Computed values

An O atom (in C2HO3Ru; bonded to C; one of 2 alike) of the adsorbed product of the step O-Ru(C5H5)(CO)2* + H2O → O-Ru(OH)(CO)2* + CpH (earlier: RuCpEt(CO)2 binds at O-H and loses Et as C2H6) on OH-terminated α-cristobalite SiO2(101) bearing 4.9 single Si–OH groups per square nanometer (adsorbed at an areal density of 0.61/nm²) was studied in r²SCAN ΔSCF on r²SCAN+rVV10 geometries (remark: its lab check passed, but had no case like this; the product may have lower forms), where its binding energy E_b of the oxygen 1s level with respect to the vacuum level of the surface without adsorbates (calibrated to one measured line) equals 540.05 eV, its O 1s binding energy shift relative to the substrate peak equals 2.08 eV, its O 1s initial-state shift vs. the substrate line equals 2.47 eV and its final-state (screening) contribution to the O 1s binding energy shift from the substrate line equals -0.39 eV.

Within PBEsol ΔSCF on r²SCAN+rVV10 geometries, an O atom (bonded to C, and to Ti of the surface) of intact adsorbed benzaldehyde on clean TiN(100) (adsorbed at an areal density of 0.86/nm²) (remark: its lab check passed, but had no case like this) is found to have an O 1s core-level binding energy relative to E_F (calibrated against one experimental peak) of 531.10 eV.

Within RPBE ΔSCF on r²SCAN+rVV10 geometries, an O atom (bonded to 2 O, and to Rh of the surface) of intact adsorbed O3 on clean Rh(111) (adsorbed at an areal density of 1.01/nm²) (remark: at best metastable, as a reacted form is lower) is found to have an O 1s core-level binding energy relative to E_F (calibrated against one experimental peak) of 532.99 eV.

An O atom (bonded to C) of intact adsorbed tricarbonyl(1,3-cyclohexadiene)ruthenium on OH-terminated m-HfO2(-111) (terminal OH: 2.3 nm⁻², bridging OH: 2.3 nm⁻²) (adsorbed at an areal density of 0.76/nm²) was studied in HSE06 ΔSCF on r²SCAN+rVV10 geometries (remark: its lab check passed, but had no case like this), where its binding energy E_b of the oxygen 1s level with respect to the vacuum level of the surface without adsorbates (calibrated to one measured line) equals 539.15 eV and its O 1s binding energy shift relative to the substrate peak equals 3.95 eV.